{"compound": "YMg4Ni", "space_group": "Pmma", "method": "DFT-r2SCAN", "remark": "metallic, and in good metals electrons carry most of the heat", "bulk over shear modulus": 1.85, "longitudinal sound speed [km/s]": 5.34, "transverse sound speed [km/s]": 2.99, "mean sound speed [km/s]": 3.33, "Debye temperature [K]": 357, "minimum lattice thermal conductivity [W/(m K)]": 0.82}
{"compound": "BaSi2O4(OH)2·2H2O", "space_group": "P21/c, monoclinic", "method": "DFT-r2SCAN", "bulk over shear modulus": 1.86, "longitudinal sound speed [km/s]": 5.05, "transverse sound speed [km/s]": 2.82, "mean sound speed [km/s]": 3.14, "Debye temperature [K]": 430, "minimum lattice thermal conductivity [W/(m K)]": 1.3}
{"compound": "ErCoSi", "space_group": "Pnma, orthorhombic", "method": "DFT-r2SCAN", "remark": "metallic, and in good metals electrons carry most of the heat", "bulk over shear modulus": 1.60, "longitudinal sound speed [km/s]": 4.78, "transverse sound speed [km/s]": 2.79, "mean sound speed [km/s]": 3.09, "Debye temperature [K]": 364, "minimum lattice thermal conductivity [W/(m K)]": 0.90}
{"compound": "Sr2Ni3GaGe4", "space_group": "P-4m2, tetragonal", "method": "DFT-r2SCAN", "remark": "metallic, and in good metals electrons carry most of the heat", "bulk over shear modulus": 2.06, "longitudinal sound speed [km/s]": 4.72, "transverse sound speed [km/s]": 2.57, "mean sound speed [km/s]": 2.86, "Debye temperature [K]": 326, "minimum lattice thermal conductivity [W/(m K)]": 0.80}
{"compound": "C27H20Br2O3", "space_group": "P1", "method": "r²SCAN+rVV10", "bulk over shear modulus": 2.97, "longitudinal sound speed [km/s]": 3.24, "transverse sound speed [km/s]": 1.56, "mean sound speed [km/s]": 1.76, "Debye temperature [K]": 239, "minimum lattice thermal conductivity [W/(m K)]": 0.74}
{"compound": "Fe3Cr12S20", "space_group": "P-1, triclinic", "method": "DFT-r2SCAN", "bulk over shear modulus": 1.64, "longitudinal sound speed [km/s]": 5.98, "transverse sound speed [km/s]": 3.47, "mean sound speed [km/s]": 3.85, "Debye temperature [K]": 446, "minimum lattice thermal conductivity [W/(m K)]": 1.1}
{"compound": "La2MgNiO6", "space_group": "R-3", "method": "r²SCAN+U", "bulk over shear modulus": 2.20, "longitudinal sound speed [km/s]": 6.37, "transverse sound speed [km/s]": 3.39, "mean sound speed [km/s]": 3.79, "Debye temperature [K]": 501, "minimum lattice thermal conductivity [W/(m K)]": 1.4}
{"compound": "CdIn4I6", "space_group": "P4/mnc", "method": "r²SCAN+rVV10", "bulk over shear modulus": 1.79, "longitudinal sound speed [km/s]": 2.39, "transverse sound speed [km/s]": 1.35, "mean sound speed [km/s]": 1.51, "Debye temperature [K]": 136, "minimum lattice thermal conductivity [W/(m K)]": 0.26}